Sc3CrC4 [Immm, #71]; r²SCAN; C–C nearest-neighbor distance 1.46 Å; nearest-neighbour bond length d(Cr–C) 2.14 Å; nearest-neighbour bond length d(Sc–C) 2.34 Å